Computed values

CCSD(T)//PBE0-D3(BJ) gives the gas-phase reaction TeH(OSiMe3) → Te + SiMe3(OH) (remark: not checked against measurements; spin-orbit coupling is treated only roughly) a reaction enthalpy at 298 K of 41.3 kJ/mol.

CCSD(T)//PBE0-D3(BJ) predicts that the gas-phase reaction WCl4 + NH3 → WCl3(NH2) + HCl (remark: not checked against measurements) has a reaction enthalpy at 298 K of 38.0 kJ/mol.

PBE0-D3(BJ) gives the gas-phase reaction Zn(iPr)2 → ZnH(iPr) + propene (remark: not checked against measurements) a reaction enthalpy at 298 K of 92.6 kJ/mol and a reaction entropy at 298 K and 1 bar of 162 J/(mol K).

ωB97M-V//PBE0-D3(BJ) gives the gas-phase reaction AsH2Et → AsH + C2H6 (remark: not checked against measurements) a reaction enthalpy at 298 K of 119.8 kJ/mol, a Gibbs energy of reaction at 298 K and 1 bar of 80 kJ/mol, a Gibbs energy of reaction at 500 K and 1 bar of 53 kJ/mol and a Gibbs energy of reaction at 700 K and 1 bar of 27 kJ/mol.

PBE0-D3(BJ) predicts that the gas-phase reaction Y(OEt)3 → Y(OH)(OEt)2 + C2H4 (remark: not checked against measurements) has a reaction enthalpy at 298 K of 71.8 kJ/mol and a reaction entropy at 298 K and 1 bar of 157 J/(mol K).

r2SCAN-D4//ωB97X-D3(BJ) predicts that the gas-phase reaction Al(CH3)3 + cyclo[OSiH2OSiH2OSiH2OSiH2] → Al(OSiH2OSiH2OSiH2OSiH2CH3)(CH3)2 (second reactant: a molecular model of a siloxane ring of four Si; surface modeled: silica) (remark: not checked against measurements; the new group bends back onto the metal, which a surface may not allow) has a reaction enthalpy at 298 K of -124.2 kJ/mol.

r2SCAN-D4//PBE0-D3(BJ) gives the gas-phase reaction Pd(acac)2 + H2O → Pd(OH)(acac) + Hacac (acac: acetylacetonato) (remark: not checked against measurements) a reaction enthalpy at 298 K of 179.6 kJ/mol.

ωB97M-V//ωB97X-D3(BJ) gives the ligand-exchange pathway from Ga(CH3)3 + AlI3 to Ga(CH3)2I + Al(CH3)I2 in the gas phase (remark: not checked against measurements) a reaction enthalpy at 298 K of -29.2 kJ/mol, a Gibbs energy of reaction at 100 °C and 1 bar of -38.6 kJ/mol, a Gibbs energy of reaction at 200 °C and 1 bar of -41.4 kJ/mol, a Gibbs energy of reaction at 300 °C and 1 bar of -44.2 kJ/mol and a Gibbs energy of reaction at 400 °C and 1 bar of -47.0 kJ/mol.

PBE0-D3(BJ)//ωB97X-D3(BJ) predicts that the protolytic elimination of H2 from SiH2I2 + HCl to form SiHClI2 in the gas phase has a reaction enthalpy at 298 K of -75.2 kJ/mol.

PBE0-D3(BJ)//ωB97X-D3(BJ) gives the protolytic elimination of HCl from GeCl4 + CH3OH to form GeCl3OCH3 in the gas phase a reaction enthalpy at 298 K of 21.2 kJ/mol.

PBE0-D3(BJ) predicts that the gas-phase reaction CH2F2 → CHF + HF (remark: not checked against measurements) has a reaction enthalpy at 298 K of 345.9 kJ/mol and a reaction entropy at 298 K and 1 bar of 150 J/(mol K).

PBE0-D3(BJ)//ωB97X-D3(BJ) gives the gas-phase oxidative addition IrCp + SiH4 → IrH(SiH3)Cp (remark: the same calculation in ωB97M-V missed its lab check on transition metals' reaction enthalpies; strong spin-orbit coupling is left out) a reaction enthalpy at 298 K of -302.4 kJ/mol.